DFT (PBEsol) gives Mn5Co6Si (manganese cobalt silicide) (space group Immm) a density of states within about 0.4 eV of the Fermi level of 0.652 states/eV per atom, a spin polarisation near the Fermi level of 74.98 % and a largest spin moment on one atom of 2.781 μB.

HSEsol predicts that Ni2AgIn (space group P-3m1) has a density of states within about 0.4 eV of the Fermi level of 0.455 states/eV per atom.

r²SCAN+SOC predicts that Pt4NiCuAl9 intermetallic (space group P1) has a density of states within about 0.4 eV of the Fermi level of 0.445 states/eV per atom.

DFT (r2SCAN) gives Ir5Pd intermetallic (space group P-3m1) a density of states within about 0.4 eV of the Fermi level of 1.013 states/eV per atom.

rev-vdW-DF2+U predicts that Y3Zn2Ga intermetallic (space group P4/mmm) has a density of states within about 0.4 eV of the Fermi level of 0.818 states/eV per atom.

WC gives a substitutional Pt impurity at the Ir site (Pt_{Ir}) in Sc3Ir3Ge2Si (space group P31m) (substitution level 1/9) a density of states within about 0.4 eV of the Fermi level of 0.385 states/eV per atom.

DFT-LDA predicts that a substitutional O impurity at the S site (O_{S}) (site 4 of 4) in Sc5S7 (scandium sulfide) (space group C2/m) (substitution level 1/21) has a density of states within about 0.4 eV of the Fermi level of 0.264 states/eV per atom.

r²SCAN+SOC predicts that a neutral Si vacancy (next to 1 Pd, 6 Ru and 2 Zr) in Zr2Ru3PdSi3 (space group Amm2) (36-atom cell) has a density of states within about 0.4 eV of the Fermi level of 0.520 states/eV per atom.

r²SCAN+rVV10 predicts that Sn4GeSi9 (space group Cm) has a density of states within about 0.4 eV of the Fermi level of 0.155 states/eV per atom.

OFR2 gives a neutral C interstitial in TiIrGe (space group Pnma) (24-atom cell) a density of states within about 0.4 eV of the Fermi level of 0.597 states/eV per atom.

DFT (PBEsol) predicts that Ag substituting for Mg in MgTa3B8 (space group P6/mmm) (1 in 4) has a density of states within about 0.4 eV of the Fermi level of 0.250 states/eV per atom.

DFT (r2SCAN) predicts that a neutral Mg vacancy in CaMg4Ag2 (space group P42/mnm) (28-atom cell) has a density of states within about 0.4 eV of the Fermi level of 0.402 states/eV per atom.

hybrid DFT (HSE06) gives a neutral Cu-on-S antisite (next to 3 Cr and 1 Cu) in CuZnCr4S8 (space group F222) (28-atom cell) a density of states within about 0.4 eV of the Fermi level of 0.184 states/eV per atom, a spin polarisation near the Fermi level of 55.72 %, a net spin moment of the cell of 23 μB and a largest spin moment on one atom of 2.919 μB.

DFT (r2SCAN) gives a substitutional Cu impurity at the Pt site (Cu_{Pt}) (site 1 of 4) in RuRh4Pt7 intermetallic (space group P-3m1) (3.57% Cu-doped) a density of states within about 0.4 eV of the Fermi level of 1.424 states/eV per atom.

DFT (PBEsol) predicts that a neutral Pd-on-Cr antisite in CrPdAu2 (space group P4/mmm) (32-atom cell) has a density of states within about 0.4 eV of the Fermi level of 0.718 states/eV per atom, a spin polarisation near the Fermi level of 70.65 %, a net spin moment of the cell of 27.73 μB and a largest spin moment on one atom of 3.578 μB.

rev-vdW-DF2 gives an Ag substitutional (Ag_{Ir}) in face-centered cubic Ir (6.25% Ag-doped) a density of states within about 0.4 eV of the Fermi level of 0.987 states/eV per atom.

DFT (r2SCAN) predicts that rock-salt AgF (space group Fm-3m) has a density of states within about 0.4 eV of the Fermi level of 0.614 states/eV per atom.

r²SCAN+SOC predicts that Al5Ge (aluminum germanide) (space group Cmmm) has a density of states within about 0.4 eV of the Fermi level of 0.382 states/eV per atom.

LDA (VWN) gives a substitutional Cd impurity at the Ta site (Cd_{Ta}) in TaCr2 intermetallic (space group Fd-3m) (substitution level 1/8) a density of states within about 0.4 eV of the Fermi level of 0.895 states/eV per atom.

DFT (r2SCAN) gives a substitutional Y impurity at the Sr site (Y_{Sr}) in ordered SrPd2In1.5Ga0.5 (space group P-4m2) (substitution level 1/8) a density of states within about 0.4 eV of the Fermi level of 0.471 states/eV per atom.

r²SCAN+rVV10 predicts that a substitutional Fe impurity at the Ta site (Fe_{Ta}) (site 1 of 2) in 6R-TaS2 (substitution level 1/8) has a density of states within about 0.4 eV of the Fermi level of 0.401 states/eV per atom.

hybrid DFT (HSE06) gives a neutral Pt-on-La antisite (Pt_{La}) in La2Pt8P (lanthanum platinum phosphide) (space group Cm) (cell size N_atoms = 33) a density of states within about 0.4 eV of the Fermi level of 0.373 states/eV per atom.

r²SCAN+SOC predicts that the neutral Ag vacancy (V_{Ag}) (next to 4 Ag, 4 Au and 4 Mg) in Mg2Au3Ag4 intermetallic (space group C2/m) (cell size N_atoms = 36) has a density of states within about 0.4 eV of the Fermi level of 0.278 states/eV per atom.

hybrid DFT (HSE06) gives a substitutional Ag impurity at the Pd site (Ag_{Pd}) in PdNi2Sn intermetallic (space group P4/mmm) (substitution level 1/8) (remark: doubtful: the average over energy may be far from the value at the Fermi level itself, and can even change the other way) a density of states within about 0.4 eV of the Fermi level of 0.267 states/eV per atom.